crystal  space group  case  functional  remark  result
TiCoNi3Si10  R3m  -  GGA-PBE  -  formation energy per atom -0.4 eV atom⁻¹
TiTe2  -  sheet, +1.2% biaxial strain in its plane  LDA  -  workfunction 5.1 eV
In3Ag5O4  Cm, no. 8  -  r²SCAN  doubtful: it includes the strain energy of another functional's geometry  formation energy per atom -0.3 eV atom⁻¹
LaTiO2S  P4/mmm  -  MACE-MPA-0 (machine-learned potential)  -  lowest Γ-point phonon frequency excluding acoustic modes (imaginary reported as negative) -151.7 cm⁻¹
CuGe3Te4  Cmmm  at 6 GPa  r²SCAN  -  density of states N(E) averaged over approximately E_F ± 0.2 eV 0.339 states/eV per atom
Na4AuFeO5  Cmcm, no. 63  -  PBE+U  -  formation energy per atom -1.5 eV atom⁻¹
Zn2SeTe  P3m1  -  GGA-PBEsol  -  m_e* 0.09 m₀
tetragonal BaTiO3  -  -4.5% uniaxial deformation along [001]  GLLB-SC  doubtful  hole effective mass (harmonic mean over directions) 1.775 m₀